Calculated properties

According to r2SCAN+rVV10, the ligand transfer Cl* + Hacac → acac* + HCl, which hands acac to a top Zn atom (originally bonded to 4 Cl) on δ-ZnCl₂(100) surface (1.82 nm² slab cell) has a zero-point correction to the activation barrier from the adsorbed state of -0.15 eV, a ZPVE correction to the saddle-point energy relative to isolated reactants of -0.14 eV and a zero-point energy correction to the pre-reaction adsorption energy of 0.02 eV.
At the optB88-vdW//rev-vdW-DF2 level, the reaction Ru(CH3)Cp(CO)2* → RuCp(CO)2* + CH3* on Ru(0001) precovered with 6.3 CH3 per nm² (1.59 nm² cell) (remark: the same calculation in rev-vdW-DF2 missed its lab check on clean surfaces' barriers; the layer rearranges into a higher form than its reference, and a lower one may exist; the search may have missed a lower arrangement of the layer) shows an activation barrier relative to the adsorbed reactant of 0.87 eV and a ΔEa,app (covered − clean), with gas-phase reference states of 1.69 eV.
According to rev-vdW-DF2, H* release from Mo((CH₃)₃CN)2(N(CH₃)₂)2* to form Mo((CH₃)₃CN)2(CH₃NCH₂)(N(CH₃)₂)* on Mo(110) bearing a coadsorbed Al layer of 14.3 atoms per nm² (slab cell with a surface area of 1.75 nm²) (remark: this method missed its lab check on clean surfaces' barriers) has an activation barrier relative to the adsorbed reactant of 1.16 eV, an Ea,app (from the gas-phase reactant) of -0.92 eV and a ΔEa,app (covered − clean), with gas-phase reference states of 3.35 eV.
At the rev-vdW-DF2 level, the elementary step HI_ad → H_ad + I_ad on the Ir(111) surface in the presence of 2.9 coadsorbed PF₃ per nm² (slab cell with a surface area of 1.03 nm²) (remark: this method missed its lab check on clean surfaces' barriers; the saddle is mainly another motion than the bond's breaking) shows an activation barrier relative to the adsorbed reactant of 0.11 eV and a reverse activation barrier from the separately adsorbed products of 1.75 eV.